Simulation summary

compound	symmetry	case	theory	ΔE vs. the undeformed cell [meV/atom]	average in-plane normal stress (+ tensile, − compressive) [GPa]
NaAgClBr	R3m, No. 160	+1.5% equibiaxial strain in (0001), other strain components zero	PET-OMat-S (machine-learned potential)	2.070	0.868